RPBE on rescaled r2SCAN geometries predicts that the V_Ni–Ar complex in NiAl in Pm-3m (Ar next to 8 Al and 6 Ni, including the vacancy's formation, Ar taken from Ar gas, removed Ni referred to the pure element) (remark: not checked against measurements) has a solution energy (without zero-point energy) of 8.20 eV and a solution energy (with zero-point energy from r2SCAN) of 8.24 eV.
ωB97X-D3(BJ) predicts that gaseous Zr(OEt)3⁻ (singlet, anion of: triethoxozirconium) has a zero-point energy of 5.680 eV.
r2SCAN-D4//ωB97X-D3(BJ) gives the formation of the GeH⁺/Br⁻ ion pair in electron collisions with free GeHBr molecules (remark: not checked against measurements) a thermochemical threshold energy at 0 K of 8.21 eV.
r2SCAN predicts that an O atom (bonded to 2 In and 2 Zn; 3.74 Å from the defect) at an O vacancy holding two H (charge +2; as one H on metal and a hydroxyl; the missing O was bonded to 2 In and 2 Ga; nearest metals Ga at 1.8 Å, Ga at 2.2 Å, In at 2.4 Å, In at 2.5 Å and Zn at 3.5 Å) in amorphous indium gallium zinc oxide with an atomic ratio of In:Ga:Zn = 4:2:3 (remark: such values missed their lab check; a learned potential made the glass) has a quadrupole coupling C_Q of ¹⁷O of 3.01 MHz and a field-gradient asymmetry η of 0.38.
PBE0-D3(BJ) predicts that the gas-phase reaction Zr(OMe)4(NCMe) → Zr(OMe)4 + MeCN (NCMe: acetonitrile) has a Zr-N distance to the leaving ligand in the reactant of 2.524 Å, a total Wiberg-Mayer bond order to the leaving ligand of 0.22, a relaxed force constant of the bond that breaks of 33 N/m, a Bader charge on the leaving ligand in the reactant of 0.03 e and an electronic dissociation energy to unrelaxed fragments of 55 kJ/mol.
HSE06 on r2SCAN geometries predicts that an O atom (bonded to 1 In and 3 Ga at 1.87 to 2.38 Å) in amorphous form of InGaZnO4 (defect-free, quenched sample 5) (remark: such values missed their lab check; a learned potential made the glass) has a quadrupole coupling C_Q of ¹⁷O of 2.66 MHz.
PBEsol predicts that polar orthorhombic (Pca21) HfO2 with Gd on 3.12% of the cation sites and Nb on 3.12% of the cation sites (stress-free, one quasi-random Hf30GdNbO64 cell, single domain, axis 1 the long one and 3 along the polarization as counted from fluorite) (remark: not checked against measurements) has a piezoelectric constant e33 of -1.38 C/m², a piezoelectric constant e31 of -1.67 C/m², a piezoelectric constant e32 of -1.45 C/m², a piezoelectric constant e15 of -0.24 C/m² and a piezoelectric constant e24 of 0.72 C/m².
ωB97M(2)//PBE0-D3(BJ) predicts that the gas-phase reaction Al(N(CH3)2)3 → Al(CH3NCH2)(N(CH3)2)2 + H (remark: not checked against measurements) has a reaction enthalpy at 298 K of 378.9 kJ/mol.